Computed values

| crystal | space group | case | method | MLIP molecular adsorption energy of H2 (MLIP-relaxed structures) [eV] |
|---|---|---|---|---|
| Mn3Sc4Cr2O12 | I41/amd | (001) surface | PET-MAD | -0.60 |
| IrN6F | Pnma | (100) surface | PET-MAD | -0.07 |
| C8Sc3Ta4Ti(01-12) slab | R-3m, No. 166 | - | PET-MAD | -0.11 |
| SnMoO3 | R-3 | (0001) surface | PET-MAD | -0.11 |